Simulation summary

We ran r2SCAN with semicore states on an O atom (bonded to 1 In, 2 Ga and 1 Zn at 1.91 to 2.23 Å) in amorphous InGaZnO4 (cooled at 270 K/ps) (defect-free, quenched sample 7) (remark: such values missed their lab check; a learned potential made the glass) and found that its oxygen-17 quadrupolar coupling C_Q is -2.04 MHz.